We ran HSE06 hybrid DFT on the (010) surface of Sc₂HfPd₃Ge₃ [Amm2] (5.8 Å film) and found that its theoretical band gap is 0.0 eV.
We ran DFT (PBEsol) on a neutral Si vacancy (14-fold site) in ZrTiGeSi3 [C2221] (36-atom cell) and found that its density of states within about 0.4 eV of the Fermi level is 0.454 states/eV per atom.
When a neutral Al-on-Ti antisite in Ti₂MnFePt₂Al₂ [P4̄m2] (32-atom cell, from the pure elements) is calculated with DFT (PBEsol), the defect formation energy is 0.2 eV.
When a neutral In vacancy in ZrAuIn [P63/mmc] (36-atom cell) is calculated with r2SCAN meta-GGA, the density of states within about 0.4 eV of the Fermi level is 0.428 states/eV per atom.
We ran r2SCAN meta-GGA on Mg2TeS5 [C2/c] and found that its lattice constant a is 12.09 Å, its lattice constant b is 6.686 Å, its lattice constant c is 8.870 Å, its density is 3.188 g/cm³, its mean distance to the nearest neighbour is 2.397 Å and its β of the conventional cell is 102.1 °.
When a neutral vacancy on the Au sublattice (site 2 of 2) in MnPd₁₂Au₃ [P4/mmm] (32-atom cell, from the pure elements) is calculated with DFT (PBEsol), the defect formation energy is 1.6 eV.
When Mo replacing Ti (site 3 of 3) in MgTi₅N₆ [C2/m] (1 in 15) is calculated with r2SCAN+SOC (remark: doubtful: it includes the strain energy of another functional's geometry), the substitution energy is 3.0 eV.
When the (100) surface of CaRuSn [P4/nmm] (13.5 Å film) is calculated with BLYP, the work function is 3.3 eV.
When a 2D sheet of TiSn₃S₂Se₆ [Cm] (1 layer) is calculated with r2SCAN+rVV10+SOC, the theoretical smallest direct gap is 0.944 eV.
We ran r2SCAN meta-GGA on ZrSnS4 [P21] and found that its theoretical widest gap near the Fermi level is 1.076 eV and its theoretical gap between filled and empty levels is 1.076 eV.
We ran DFT (PBEsol) on the (010) surface of Sn₃Ge₂Si [Cm] (6.4 Å film, hydrogen-capped) and found that its electron affinity is 3.5 eV.
When Ni₂AgCuIn₂ [P3m1] is calculated with TM (remark: doubtful: it includes the strain energy of another functional's geometry), the energy of formation is 0.0 eV per atom.